Crystal & Space group & Case & Method & Strain energy Es [meV/atom] & Uniaxial tensile stress (negative in compression) [GPa] \\
\hline
tetragonal MgSc₂Pd₃ intermetallic & No. 123 & +2.4% uniaxial strain parallel to [110] & r²SCAN & 4.122 & 3.031 \\